Computed values

Calculations on the gas-phase dissociative ionization e⁻ + CoCp(C4H6) → CoCp⁺ + 1,3-C4H6 + 2 e⁻ (ligand: butadiene) with ωB97M-V//ωB97X-D3(BJ) (remark: not checked against measurements) yield a thermochemical threshold energy at 0 K of 8.89 eV.

Calculations on the etch step (*As)2(*AsH)GaCl → the surface without it + GaCl(g) (GaCl leaving; once the site has reacted with 1 HCl) on adsorbate-free GaAs(110) (A<sub>cell</sub> = 1.35 nm²) with HSE06-D3(BJ)//r2SCAN+rVV10 (remark: not checked against measurements; a spin crossing wasn't calculated; it's only for a move to another site; the saddle may be that of another motion) yield an overall barrier (largest rise from any state to a later one, desorption included) of 3.05 eV.

With r2SCAN+rVV10, we obtain for polar Pca2₁ Hf<sub>0.5</sub>Zr<sub>0.5</sub>O<sub>2</sub> containing Zn on 3.12% of cation sites together with compensating O-site vacancies on 1.56% of O sites (biaxially strained (-2%) (111) film, single Zr<sub>16</sub>Hf<sub>15</sub>ZnO<sub>63</sub> SQS, coherent polarization reversal by exchange of the polar and nonpolar spacer layers) (remark: not checked against measurements) a switching barrier of 47.8 meV per formula unit, an energy of the reversed state relative to the start, with the dopants left in place of 25.2 meV per formula unit, a spontaneous polarization (half the charge switched along c) of 53.9 μC/cm² and a spontaneous polarization (normal to the film) of 32.2 μC/cm².

With hybrid DFT (HSE06), we obtain for an N atom (bonded to 4 Ga at 1.91 to 1.97 Å; 2.6 Å from the defect's centre; 1.6 Å into the GaN from the interface at the Ga face (0001) of GaN) at an N vacancy with added F (charge 0; 2.2 Å into the GaN from the interface at the Ga face (0001) of GaN) in a stack of pseudomorphic Al0.25Ga0.75N on GaN(0001) (remark: one small model of the interface; the alloy is an ordered stand-in) an intrinsic-atomic-orbital (IAO) charge of N (ground state) of -0.86 e.